{"formula": "β-LiAl", "sg": "Fd-3m", "case": "under uniaxial strain of +3% in the [001] direction", "xc": "WC", "density of states within about 0.2 eV of the Fermi level [states/eV per atom]": 0.173, "mean Fermi velocity [10⁵ m/s]": 5.883}
{"formula": "AuGaSSe", "sg": "Cm", "case": "+1% biaxial strain in the (001) plane", "xc": "PBE+D3(BJ)", "remark": "doubtful", "density of states within about 0.2 eV of the Fermi level [states/eV per atom]": 0.233}
{"formula": "cubic W", "sg": "Im-3m", "case": "(001) plane strained biaxially by -1.5%", "xc": "GGA-PBE", "density of states within about 0.2 eV of the Fermi level [states/eV per atom]": 0.455, "mean Fermi velocity [10⁵ m/s]": 8.168, "energy relative to the unstrained cell [meV/atom]": 12.56, "mean in-plane stress, positive in tension [GPa]": -8.715}
{"formula": "cubic KCdWNbO6", "sg": "F-43m", "xc": "GGA-PBE", "density of states within about 0.2 eV of the Fermi level [states/eV per atom]": 0.295}
{"formula": "trigonal GaAl2As2Bi", "sg": "P3m1", "case": "same cell size and shape as GaAl2As2Sb", "xc": "GGA-PBEsol", "density of states within about 0.2 eV of the Fermi level [states/eV per atom]": 0.045, "shear modulus (Hill average) [GPa]": 30.54, "Young's modulus (Hill average) [GPa]": 79.42, "elastic constant C11 [GPa]": 111.2, "elastic constant C12 [GPa]": 46.88, "elastic constant C13 [GPa]": 38.06}
{"formula": "trigonal Al2Cu", "sg": "P-3m1", "case": "(0001) plane strained biaxially by -1%", "xc": "GGA-PBE", "density of states within about 0.2 eV of the Fermi level [states/eV per atom]": 0.220, "mean Fermi velocity [10⁵ m/s]": 10.75}
{"formula": "tetragonal BaPd2Ge2", "sg": "I4/mmm", "case": "P = 8 GPa", "xc": "WC", "density of states within about 0.2 eV of the Fermi level [states/eV per atom]": 0.742}
{"formula": "tetragonal Ti4Co5Pt", "sg": "P4/mmm", "case": "(001) plane strained biaxially by +2%", "xc": "GGA-PBEsol", "density of states within about 0.2 eV of the Fermi level [states/eV per atom]": 1.011}
{"formula": "orthorhombic RuVO4", "sg": "Cmmm", "xc": "TPSS", "density of states within about 0.2 eV of the Fermi level [states/eV per atom]": 0.546}
{"formula": "PbSiSe2Te", "case": "two-dimensional (2D) nanosheet", "xc": "LDA", "density of states within about 0.2 eV of the Fermi level [states/eV per atom]": 0.377}
{"formula": "tetragonal Pb2ZrNbO6", "sg": "P4/mmm", "case": "under uniaxial strain of +1.2% in the [100] direction", "xc": "GGA-PBE", "density of states within about 0.2 eV of the Fermi level [states/eV per atom]": 0.398}
{"formula": "hcp Cd", "sg": "P63/mmc", "xc": "vdW-DF-C09", "density of states within about 0.2 eV of the Fermi level [states/eV per atom]": 0.264, "mean Fermi velocity [10⁵ m/s]": 12.23}